Q: What does RPBE//rev-vdW-DF2 give for atomic H adsorbed on Ru(0001) precovered with 1.3 hfac per nm² (1.59 nm² cell, hfac: hexafluoroacetylacetonate) (remark: the same calculation in rev-vdW-DF2 missed its lab check on clean surfaces; the clean surface's cell may differ in width)?
A: The weakening of adsorption relative to the clean surface (positive if weaker) is 0.01 eV.